Computed values

Calculations on BeSnAsP [I212121] with HSE06 yield a computed electronic band gap of 1.38 eV.
With r2SCAN, we obtain for Y₃CoAu [#12] a PDOS(E_F) of yttrium 4d orbitals per eV per atom of Y of 0.97, a PDOS(E_F) of cobalt 3d orbitals per eV per atom of Co of 0.69 and a PDOS(E_F) of gold 5d orbitals per eV per atom of Au of 0.075.
With r²SCAN+rVV10, we obtain for Cs₂CuCl₇ [#139] a modulus of rigidity of 9.1 GPa, a Young's modulus (Y) of 23.5 GPa, a lateral contraction ratio ν of 0.29, a calculated density of 3.37 g/cc, a bulk modulus (K) of 18.6 GPa and an elastic anisotropy index Aᵁ of 1.9.
Calculations on Pd₂Au [#139] with r2SCAN yield a Pd 4d orbital occupancy per atom of 9.3, a centroid of the occupied Pd 4d PDOS (E_F = 0) of -2.18 eV, an Au 5d orbital occupancy per atom of 9.7 and a centroid of the occupied Au 5d PDOS (E_F = 0) of -3.97 eV.